Simulation summary

Crystal; Symmetry; Method; Hole effective mass along [010] [m₀]; Effective mass of holes at 9° to the c-axis [m₀]; Valence-band hole effective mass at an angle of 9° to the reciprocal axis a* [m₀]
RbPuO₄; P2₁/c; DFT-r2SCAN; 7.4; 16; 23